First-principles data

orthorhombic TiSi₃O₈ (space group Fmm2) by GGA-PBEsol (remark: doubtful) -> electron effective mass 5.79 electron masses
Sr2HfZrO6 (space group Amm2) by GGA-PBEsol -> electron effective mass 0.67 electron masses
monoclinic ordered AlAs₀.₂₅Sb₀.₇₅ (space group Cm), (010) plane strained biaxially by -1.5% by GGA-PBE (remark: doubtful) -> electron effective mass 0.12 electron masses
monoclinic ordered AlP₀.₇₅Sb₀.₂₅ (space group Cm), +3.6% [010]/[001] shear strain by WC -> electron effective mass 0.32 electron masses
SiGe3O8 (space group Immm), -3% biaxial strain in the (001) plane, other dimensions held by GGA-PBE -> electron effective mass 0.32 electron masses
orthorhombic TaPb₂LaO₆ (space group Amm2) by r2SCAN+rVV10 -> electron effective mass 0.51 electron masses
PdPtSe₂S₂, 2D sheet, strained +0.8% along both in-plane axes by AM05 -> electron effective mass 0.61 electron masses
tetragonal BaO₂ by WC -> electron effective mass 0.55 electron masses
monoclinic AlGa₂Sc₂N₅ (space group C2/m), at the lattice parameters of Sc₂In₂AlN₅ by r²SCAN -> electron effective mass 0.56 electron masses
monoclinic NbLaSn₂O₆ (space group C2/m) by GGA-PBE -> electron effective mass 0.41 electron masses
LiGaO2 (space group P4/mmm), +1.6% uniaxial strain along [001] by PBEsol+D3(BJ) -> electron effective mass 0.15 electron masses
rhombohedral ordered Cs₀.₅Na₀.₅F (space group R-3m) by revPBE -> electron effective mass 0.46 electron masses
monoclinic AlGaIn₂As₃P (space group Cm), (001) plane strained biaxially by +1.2% by GGA-PBEsol -> electron effective mass 0.03 electron masses
trigonal Ge₂Sc₂Te₅ (space group P-3m1) by rVV10 -> electron effective mass 0.52 electron masses
anti-Ruddlesden–Popper Ca₄As₂O, +2% uniaxial deformation along [001], cell otherwise fixed by GGA-PBEsol -> electron effective mass 0.26 electron masses
Ba2TiSnO6 (space group Pmm2), -2.4% biaxial strain in the (100) plane by GGA-PBE -> electron effective mass 0.37 electron masses
hexagonal GaN (space group P6₃/mmc), at 1.5 GPa by WC -> electron effective mass 0.19 electron masses; vs experimental value: GaN (wurtzite, P63mc) at ambient pressure: electron mass 0.2 m_e (at band edge)
cubic perovskite TiBaO₃ by GGA-PBEsol -> electron effective mass 0.57 electron masses; vs experimental value: TiBaO3 (P4mm): electron mass 6.5 m_e (n-type)
tetragonal ordered In₀.₇₅Ga₀.₂₅Te (space group I422) by r²SCAN -> electron effective mass 0.17 electron masses
AlB3N3P (space group Pmm2), at 3 GPa by GFN1-xTB (tight binding) -> electron effective mass 0.57 electron masses
tetragonal ScPS₄ (space group I-4) by GGA-PBEsol -> electron effective mass 3.28 electron masses
tetragonal ZrHfGe₂O₈ (space group I-4), (100) plane strained biaxially by +2.25% by GGA-PBEsol -> electron effective mass 0.77 electron masses
Lu2AsPO8 (space group I-4m2) by GGA-PBEsol -> electron effective mass 0.56 electron masses
M'-TaYO₄, (010)-plane biaxial strain: +2%, cell clamped out of plane by GGA-PBE (remark: doubtful: the result may have an error that comes from the set-up or the analysis) -> electron effective mass 2.02 electron masses
orthorhombic SnPbNF (space group Amm2) by rev-vdW-DF2 -> electron effective mass 0.25 electron masses
trigonal InScYN₃ (space group P3m1) by optB88-vdW -> electron effective mass 0.47 electron masses
orthorhombic Ti₃Pb₂BaO₉ (space group Cmmm) by GGA-PBE (remark: doubtful) -> electron effective mass 0.65 electron masses
GeSiO4 (space group Cmmm), -0.8% uniaxial strain along [100] by PBE+D3 -> electron effective mass 0.32 electron masses
orthorhombic Ag₃PS₄ (space group Pmn2₁) by r²SCAN -> electron effective mass 0.24 electron masses
monoclinic TiZrHf₂O₈ (space group P2/m), uniaxially strained by +1.5% along [001] by WC (remark: doubtful) -> electron effective mass 1.43 electron masses
rhombohedral Al₃InZn₂O₈ (space group R-3m) by GGA-PBEsol -> electron effective mass 0.30 electron masses
triclinic Li₄H₄SeSO₁₀ (space group P1), +1% uniaxial deformation along [100], cell otherwise fixed by GGA-PBEsol -> electron effective mass 1.11 electron masses